DFT results

the bcc Mo(110) / bcc W(110) junction, the lowest in energy of 3 small samples, listed from the bottom up, strained by up to 0.3%, close-packed rows parallel, with about 50% of the atoms exchanged at random between the two interfacial planes / r2SCAN (remark: the mixing is imposed, and needn't be stable) / net Bader charge per unit area of the lower Mo 1.5 e/nm² / net charge per unit area of the top W from Bader analysis -1.5 e/nm²